First-principles data

r2SCAN meta-GGA predicts that a Pd8Si2S(110) slab (C2/m, No. 12) (d_slab = 7.6 Å) (remark: doubtful: the cells may differ in a second way, such as a distortion that only some of them made, so their differences needn't come from the stated change) has a work function of 4.90 eV.
r2SCAN+rVV10 predicts that a substitutional iron impurity at the nickel site (Fe_Ni) in PtNiCu2 (I4/mmm, No. 139) (1/8 substitution) (remark: doubtful: the cells may be in different spin or electronic states, so their differences needn't come from the stated change) has a substitution energy of -0.41 eV.